1. Ir6PtS6Sb6Te4 [P1]: r2SCAN+rVV10 mass per unit volume 9.84 g/cc, energy above the lowest-energy combination of other phases 47 meV atom⁻¹, cohesion energy 4.66 eV atom⁻¹
2. AgLaPd6 [P4/mmm]: r2SCAN mass per unit volume 10.81 g/cc, energy above the lowest-energy combination of other phases 54 meV atom⁻¹, cohesion energy 4.34 eV atom⁻¹, total density of states (TDOS) at EF 0.70 per eV per atom